Relaxed structures from a DFT study of Zn on In's site next to Zn on In's site in In2O3 (Ia-3)

They can include metastable forms and reference structures, such as a clean host or a free molecule. Learned potentials proposed many of the starting structures, and made any amorphous part.

A periodic cell (In62O96Zn2, charge -2), relaxed in r2SCAN:
160
Lattice="-10.1569 0 10.1569 -10.1569 0 -10.1569 0 -10.1569 -10.1569" pbc="T T T"
O -8.953 -9.047 -16.809
O -11.743 -8.978 -16.33
In -10.188 -7.647 -15.587
In -7.623 -9.807 -15.233
O -13.65 -8.974 -14.138
O -9.04 -8.581 -14.038
O -11.266 -6.642 -14.038
O -6.271 -9.037 -13.667
In -12.696 -7.646 -12.726
In -7.618 -7.621 -12.688
In -10.504 -5.081 -12.695
O -11.352 -9.036 -11.716
O -8.958 -6.191 -11.724
O -14.12 -8.588 -11.352
O -3.968 -8.584 -11.363
O -6.188 -6.65 -11.35
O -11.27 -3.507 -11.353
O -8.593 -8.969 -11.281
O -11.734 -6.277 -11.277
In -10.154 -7.619 -10.501
In -12.7 -9.809 -10.161
In -2.567 -9.808 -10.127
In -7.61 -5.429 -10.149
In -12.692 -4.729 -10.145
In -5.091 -7.657 -9.781
In -15.235 -7.619 -9.816
In -10.168 -2.531 -9.798
O -11.731 -1.198 -9.054
O -16.81 -8.961 -9.04
O -6.661 -8.944 -9.049
O -11.279 -8.584 -8.957
O -1.114 -8.591 -8.953
O -9.041 -6.651 -8.956
O -13.665 -6.279 -9.037
O -3.506 -6.279 -9.037
O -8.587 -3.879 -9.042
O -14.113 -3.514 -8.959
O -3.907 -9.057 -8.581
O -14.043 -9.042 -8.582
O -16.43 -6.2 -8.585
O -6.278 -6.18 -8.582
O -11.36 -3.954 -8.575
O -8.964 -1.108 -8.58
In -7.588 -7.652 -7.614
In -2.573 -7.672 -7.59
In -17.782 -7.615 -7.614
In -12.699 -7.618 -7.615
In -14.889 -5.067 -7.611
In -9.813 -5.077 -7.617
In -4.73 -5.083 -7.623
In -12.731 -2.483 -7.583
In -7.628 -2.536 -7.613
In -10.537 -0.014 -7.575
O -1.206 -6.196 -6.654
O -16.431 -3.966 -6.653
O -6.273 -3.957 -6.651
O -8.978 -9.04 -6.646
O -11.354 -6.201 -6.648
O -14.055 -1.083 -6.65
O -16.35 -8.584 -6.275
O -6.191 -8.596 -6.278
O -14.121 -6.658 -6.273
O -3.967 -6.632 -6.272
O -9.038 -3.509 -6.267
O -11.272 -1.575 -6.286
O -11.736 -8.964 -6.193
O -18.75 -6.278 -6.188
O -8.585 -6.278 -6.199
O -13.672 -3.893 -6.192
O -3.505 -3.875 -6.196
O -6.647 -1.192 -6.196
In -10.149 -7.62 -5.425
In -15.219 -2.464 -5.443
In -5.081 -2.542 -5.427
In -7.585 -9.82 -5.109
In -12.699 -5.42 -5.08
In -2.539 -5.427 -5.082
In -17.763 -4.722 -5.089
In -7.623 -4.736 -5.075
Zn -12.754 -0.309 -5.129
In -5.063 -7.662 -4.752
In -15.237 -7.616 -4.729
In -10.191 -2.503 -4.743
O -13.665 -8.964 -3.965
O -16.808 -6.275 -3.962
O -6.644 -6.277 -3.962
O -11.723 -3.9 -3.961
O -1.573 -3.878 -3.963
O -8.569 -1.196 -3.967
O -9.037 -8.589 -3.884
O -11.275 -6.659 -3.882
O -16.348 -3.504 -3.891
O -6.192 -3.508 -3.884
O -14.119 -1.574 -3.871
O -3.962 -1.574 -3.886
O -6.281 -9.05 -3.494
O -14.039 -6.199 -3.506
O -3.878 -6.192 -3.512
O -19.117 -3.962 -3.506
O -8.963 -3.955 -3.509
O -11.343 -1.119 -3.507
In -12.69 -2.508 -2.577
In -14.858 -0.013 -2.585
In -9.809 -10.154 -2.541
In -12.696 -7.623 -2.535
In -7.613 -7.623 -2.547
In -15.58 -5.07 -2.542
In -10.502 -5.072 -2.541
In -5.418 -5.083 -2.543
In -17.763 -2.531 -2.549
In -7.62 -2.536 -2.538
In -2.542 -2.541 -2.532
In -9.827 -0.013 -2.546
In -4.732 -0.001 -2.536
O -11.358 -9.047 -1.566
O -8.963 -6.199 -1.571
O -14.033 -3.958 -1.576
O -3.884 -3.959 -1.565
O -16.426 -1.109 -1.571
O -6.271 -1.116 -1.585
O -6.198 -6.649 -1.194
O -11.277 -3.507 -1.195
O -19.198 -1.574 -1.195
O -9.025 -1.57 -1.187
O -8.587 -8.959 -1.113
O -11.726 -6.277 -1.118
O -16.806 -3.879 -1.115
O -6.648 -3.887 -1.123
O -13.66 -1.196 -1.104
O -3.506 -1.196 -1.12
In -15.228 -2.531 -0.357
In -10.164 -7.625 -0.336
In -5.086 -2.526 -0.32
In -7.62 -5.419 0.001
In -12.702 -4.736 -0.004
In -17.777 -0.35 -0.001
In -7.588 -0.334 0.03
In -10.15 -2.539 0.343
O -8.584 -3.882 1.124
O -11.734 -1.194 1.119
O -9.041 -6.647 1.197
O -14.122 -3.503 1.195
O -16.352 -1.574 1.197
O -6.195 -1.56 1.193
O -11.354 -3.96 1.57
O -8.978 -1.118 1.571
In -9.814 -5.075 2.549
In -12.696 -2.539 2.535
In -7.585 -2.504 2.538
In -15.586 0 2.537
In -10.504 -0.001 2.539
Zn -5.356 -0.011 2.567
O -14.041 -1.114 3.505
O -9.041 -3.503 3.879
O -11.278 -1.574 3.885
O -6.665 -1.207 3.968
In -12.697 -0.349 5.079
In -10.149 -2.538 5.424
O -8.592 -1.189 6.2
O -11.356 -1.117 6.651
